F6Fr2Pd in Fm-3m / PET-MAD-S 1.6 (machine-learned potential) (remark: without LO-TO splitting) / highest-frequency Γ mode without LO–TO splitting: 579 cm⁻¹
CoPt6Fe5 in Cmmm, at 7.5 GPa / DFT-PBEsol / cell parameter a: 3.757 Å / unit-cell edge length b: 11.27 Å / lattice constant c: 7.341 Å / mass per unit volume: 16.12 g/cm^3 / average nearest-neighbor distance ⟨dNN⟩: 2.613 Å / distance from cobalt to the closest atom in its first coordination shell: 2.614 Å
AlCdScSe2Te2 in C2 / DFT (r2SCAN) / average of the 4 shortest interatomic distances from the Cd site: 2.773 Å
In3PSb2 in P4/mmm / MACE-MPA-0 (machine-learned potential) (remark: without LO-TO splitting) / highest-frequency Γ mode without LO–TO splitting: 110 cm⁻¹
AlCo4Ni3 in P4/mmm / MACE-MPA-0 (machine-learned potential) / mean atomic volume: 11.2 Å3/atom
Pd2Si in I4/mmm / DFT-PBEsol / density of states N(E) averaged over approximately EF ± 0.2 eV: 0.350 states/eV per atom
Fe2S2SeTe in Pm, +3% (100) biaxial strain, out-of-plane dimension fixed / MACE-MPA-0 (machine-learned potential) / strain energy: 17.85 meV/atom / half-trace of the in-plane stress tensor (compression negative): 5.364 GPa
Cu2MnSe4Y in I-42m / MACE-MPA-0 (machine-learned potential) / ΔEf: -0.68 eV per atom
Cu2MgSSe3Si in Cm, -1.6% isotropic strain within the (001) plane / DFT-PBEsol / computed energy band gap: 1.02 eV
GeSe3Sn2Te in P1, P1 ordering, 42% unlike pairs / hybrid DFT (HSE06) (remark: doubtful: it includes the strain energy of another functional's geometry) / energy relative to the ordered Cm structure: -5.481 meV/atom
Cl2HfI4Zr in C2, +2% (001) biaxial strain, out-of-plane dimension fixed / r2SCAN+D3(BJ) (remark: doubtful) / photon energy at which the absorption coefficient reaches 10 μm⁻¹: 0.551 eV
PSc5Se4 in I4/m, external pressure of 2 GPa / DFT (r2SCAN) / relative volume variation: -2.218 %
Al2B2GaP5 in R3m, same cell size and shape as GaAl2B2As5 / DFT (r2SCAN) / median photon energy hν for optical transitions: 4.895 eV
C12H12N2Te2 in P-1, external pressure of 1 GPa / r2SCAN0 / computed smallest valence-to-conduction band gap at the same k-point: 2.873 eV
CaGe2Rh3 in P6/mmm / DFT (LDA) / ΔEf: -0.75 eV per atom
LiTe2V in P63/mmc, same cell size and shape as LiNbTe2 / PET-MAD-S 1.6 (machine-learned potential) / elastic constant C44: 24.73 GPa / Poisson's ratio (Voigt–Reuss–Hill average): 0.194 / polycrystalline P-wave velocity: 3.697 km s⁻¹ / polycrystalline shear wave velocity: 2.279 km s⁻¹ / Debye temperature (elastic): 263.6 K
Nb3Se8Zr in R-3m / MS-PBEl / density of states N(E) averaged over approximately EF ± 0.4 eV: 0.507 states/eV per atom
Br2Fr3H in P-3m1 / DFT-PBEsol / static dielectric constant ε0: 7.5
BiInO3 in Pnma / GAM / ΔEf: -1.24 eV per atom
CrMn3Ta2 in R-3m, 120° spin structure / DFT-PBEsol / cell parameter a: 4.825 Å / lattice constant c: 11.48 Å / mass per unit volume: 12.46 g/cm^3 / average nearest-neighbor distance ⟨dNN⟩: 2.499 Å
TlGeTe3 in P21/m / BEEF-vdW / density of states N(E) averaged over approximately EF ± 0.2 eV: 0.430 states/eV per atom
Ti6NiAl in Pm-3, -0.5% biaxial strain in the (001) plane / PET-OMAD-S (machine-learned potential) / mean atomic volume: 15.1 Å3/atom
Cd3Hg3Se2Te6Zn2 in P1 / DFT (r2SCAN) / mean atomic volume: 32.1 Å3/atom
C8H20Cu2I2N4S4 in P-1 / rVV10 (remark: doubtful) / average electron effective mass: 7.04 mₑ
Hf3ZrO8 in I-42m / vdW-DF-cx / mean atomic volume: 11.1 Å3/atom
AlMg in C2/m, same cell size and shape as MgGa / DFT-PBEsol / density of states N(E) averaged over approximately EF ± 0.2 eV: 0.443 states/eV per atom
BaCa3Pt6Cu2 in R3m / MACE-MPA-0 (machine-learned potential) / ΔEf: -0.75 eV per atom
S4SeTeZr3 in P3m1 / r2SCAN-L (remark: doubtful: it includes the strain energy of another functional's geometry) / ΔEf: -1.57 eV per atom
Pt2S2SeTe in P21/m, external pressure of 2 GPa / rMS-RPBEl / density of states N(E) averaged over approximately EF ± 0.4 eV: 0.250 states/eV per atom
Ge4Si3 in C2/m, external pressure of 2 GPa / DFT (r2SCAN) / cell parameter a: 12.95 Å / unit-cell edge length b: 3.905 Å / lattice constant c: 11.70 Å / mass per unit volume: 4.230 g/cm^3 / average nearest-neighbor distance ⟨dNN⟩: 2.373 Å / distance from silicon to the closest atom in its first coordination shell: 2.332 Å
Co2HfMoSi4 in Pmmm / hybrid DFT (HSE06) / mean atomic volume: 13.1 Å3/atom
Bi2ClGdO4 in P4/mmm / DFT (r2SCAN) / net spin moment: 0.88 μB/atom